Computed values

We ran PBEsol on CaRbCl$_{3}$ (space group P4/mbm) and found that its volume per atom is 29.2 Å^3/atom.